Simulation summary

Within r2SCAN, a (010)-oriented orthorhombic lanthanum tantalate surface is found to have a surface formation energy of 0.8 J/m².